Calculated properties

Calculations on a surface Ti atom (bonded to 2 O and 3 N, and to O of the adsorbate; 1.1 Å below the adsorbate-free surface's top heavy atom; one of 2 alike) beside adsorbed atomic O on TiN(111) with a mixed O/OH termination (O:OH = 2:1) filling all sites of the next N layer (1.08 nm⁻² coverage) with PBEsol ΔSCF on r²SCAN+rVV10 geometries (remark: its lab check passed, but had no case like this; an idealized termination; its calibration, in a metal, may not carry over; a bond of the surface opens) yield a core-level Ti 2p3/2 binding energy (from the Fermi level, calibrated to one measured line) of 455.11 eV.
Calculations on a surface Ti atom (bonded to 5 O, and to Cl of the adsorbate; 0.6 Å below the adsorbate-free surface's top heavy atom) beside the adsorbed product of the step MoO2Cl2 → MoO2Cl* + Cl* on bare anatase-phase TiO2 (101) substrate (0.86 nm⁻² coverage) with HSE06 ΔSCF on r²SCAN+rVV10 geometries (remark: its lab check passed, but had no case like this; its calibration, in a metal, may not carry over; the product may have lower forms; less sure for a transition metal in a compound) yield a core-level Ti 2p3/2 binding energy (from the vacuum level of the adsorbate-free surface, calibrated to one measured line) of 463.74 eV.
With PBEsol ΔSCF on r²SCAN+rVV10 geometries, we obtain for a surface Ti atom (bonded to 8 Si, and to C of the adsorbate; 0.1 Å below the adsorbate-free surface's top heavy atom) beside reacted GaMe3 (split into C2H6Ga (on Si and Ti) and CH3 (on Si and Ti)) on pristine C54 TiSi2(001) (0.64 nm⁻² coverage) (remark: its lab check passed, but had no case like this; the thin slab distorts; the surface is metastable, as it has a lower form; its calibration, in a metal, may not carry over; other products may be lower) a core-level Ti 2p3/2 binding energy (from the Fermi level, calibrated to one measured line) of 453.66 eV.
Calculations on a Ti atom (bonded to 5 N at 2.05 to 2.15 Å and 1 O at 2.16 Å; bonded to the added O; in the electrode's outer plane) at interstitial O (2.1 Å into the monoclinic HfO2(010) from the electrode's outer plane) in a stack of monoclinic HfO2(010) between TiN(001) electrodes with r²SCAN ΔSCF (remark: atoms' shifts narrowly missed their lab check; one small model of the interface; the stack has a lower, rebuilt form; includes a wider rearrangement of the stack; atoms move off their sites) yield a core-level Ti 2p3/2 binding energy (from the Fermi level, calibrated to one measured line) of 455.19 eV and a core-level Ti 2p binding-energy shift (relative to the mean line inside the electrode without the defect) of 0.10 eV.